Crystal	System	Method	Remark	Result
bixbyite-structure In2O3(111) fluorinated to 3.4 F per nm²	reaction In(OCH3)2* + F* → In vacancy + InF(OCH3)2(g) at a top In atom (originally bonded to 3 O and 3 F), 1.78 nm² surface cell	HSE06-D3(BJ)//r²SCAN+rVV10	not checked against measurements	desorption energy of the etch product 6.70 eV
baddeleyite-type HfO2	Y_{Hf}–H_{i} center, net magnetization 1 μB (q = -1), 0 μB (q = -2), metastable geometry for q = -1	DFT-HSE06	one charge is never the lowest (negative U); the pair isn't bound at some charges; such values missed their lab check	relaxation energy (charge -1, from the geometry of charge -2) 1.66 eV; Huang Rhys factor (charge -1, from the geometry of charge -2) 53; effective phonon energy (charge -1, along the -1/-2 configuration coordinate) 28 meV; relaxation energy (charge -2, from the geometry of charge -1) 2.06 eV; Huang Rhys factor (charge -2, from the geometry of charge -1) 53; effective phonon energy (charge -2, along the -1/-2 configuration coordinate) 36 meV
Si2H6(ads) → SiH3SiH2(ads) + H(ads) on MoSi2(112) (tetragonal, Si termination, Br precoverage 6.5 nm⁻²)	surface cell area 1.24 nm²	r²SCAN+rVV10//rev-vdW-DF2	the same calculation in rev-vdW-DF2 missed its lab check on clean surfaces' barriers; the surface itself rearranges; the layer has a lower arrangement that the search missed	activation barrier from the adsorbed reactant 0.85 eV
gas-phase reaction Si(CH3)4 + PH3 → CH3Si(CH3)2PH2 + CH4	-	PBE0-D3(BJ)//ωB97X-D3(BJ)	-	reaction enthalpy at 298 K -28.3 kJ/mol